{"formula": "[Rh(C5H7O2)(H2O)4]²⁺ complex in water", "case": "octahedral, singlet, ligand bound by 2 carbonyl O; ligand, in any protonation state: acetylacetonate", "xc": "ωB97M-V/SMD//B3LYP-D4 with no outer waters", "WBI(Rh–O), ligand carbonyl": 0.48, "lowest Rh–OH2 Wiberg bond index": 0.29, "max Wiberg BO for Rh–aqua bonds": 0.35}